YZrSe3 in P21/m by PBEsol → lowest optical phonon frequency at Γ (imaginary shown as negative) 68.39 cm⁻¹
HfPtGe in P-62m by PET-OMat-S (machine-learned potential) → lowest optical phonon frequency at Γ (imaginary shown as negative) 39.45 cm⁻¹
Ti2GeN in R-3m by PET-OMat-S (machine-learned potential) → lowest optical phonon frequency at Γ (imaginary shown as negative) 103.5 cm⁻¹
AuCu₂Sn₄ in R-3m by PBEsol → lowest optical phonon frequency at Γ (imaginary shown as negative) 53.25 cm⁻¹
BaCaZnAs₂ in Cmc2₁ by PET-MAD-S 1.6 (machine-learned potential) → lowest optical phonon frequency at Γ (imaginary shown as negative) 64.53 cm⁻¹
BaAgF₆ in C2/m by PBEsol → lowest optical phonon frequency at Γ (imaginary shown as negative) 21.45 cm⁻¹
Mg6RhAg2 in P-3m1 by PET-MAD-S 1.6 (machine-learned potential) → lowest optical phonon frequency at Γ (imaginary shown as negative) 62.75 cm⁻¹
Ni₂AuInSb in P3m1 by PBEsol → lowest optical phonon frequency at Γ (imaginary shown as negative) 67.75 cm⁻¹
PbGeTeO6 in P312 by PBEsol → lowest optical phonon frequency at Γ (imaginary shown as negative) 78.66 cm⁻¹
ScCoTiSi₂ in C2/m by MACE-MPA-0 (machine-learned potential) → lowest optical phonon frequency at Γ (imaginary shown as negative) 128.7 cm⁻¹
Co₄ZnGa₃ in P4/mmm by r2SCAN → lowest optical phonon frequency at Γ (imaginary shown as negative) 104.4 cm⁻¹
KRuTeO₆ in P312 by SevenNet-0 (machine-learned potential) (remark: not the ground state) → lowest optical phonon frequency at Γ (imaginary shown as negative) 89.13 cm⁻¹
FeNi₂ in Cmcm by EAM (force field) → lowest optical phonon frequency at Γ (imaginary shown as negative) 211.6 cm⁻¹
VMo₂ in P2₁/m by PET-OMAD-S (machine-learned potential) → lowest optical phonon frequency at Γ (imaginary shown as negative) 129.9 cm⁻¹
V₂HfMoO₈ in Cmm2 by PET-OMat-S (machine-learned potential) (remark: doubtful: it relaxed to a cell whose proportions differ from the given one's by over 8%) → lowest optical phonon frequency at Γ (imaginary shown as negative) 94.73 cm⁻¹
Pt4Ni3Ga in I4/mmm by PET-OMat-S (machine-learned potential) → lowest optical phonon frequency at Γ (imaginary shown as negative) 72.68 cm⁻¹
BaCa4Zn in P4/mmm by PBEsol → lowest optical phonon frequency at Γ (imaginary shown as negative) 35.76 cm⁻¹
InAlS₂ in C2 by PBEsol → lowest optical phonon frequency at Γ (imaginary shown as negative) 28.34 cm⁻¹
Y₄BiTe₃ in I4/mmm by PBEsol → lowest optical phonon frequency at Γ (imaginary shown as negative) 26.18 cm⁻¹
LaBiO3 in P21/c by MACE-MPA-0 (machine-learned potential) → lowest optical phonon frequency at Γ (imaginary shown as negative) 44.98 cm⁻¹
Pb₄SSe₂Te in R3m by PBEsol → lowest optical phonon frequency at Γ (imaginary shown as negative) 36.91 cm⁻¹
HfPt3S8 in C2/m by rVV10 → lowest optical phonon frequency at Γ (imaginary shown as negative) -66.55 cm⁻¹
ScZrRuGa in P4mm by PBEsol → lowest optical phonon frequency at Γ (imaginary shown as negative) 137.5 cm⁻¹
VGa2Al8 in P-1 by PET-OMAD-S (machine-learned potential) → lowest optical phonon frequency at Γ (imaginary shown as negative) 94.19 cm⁻¹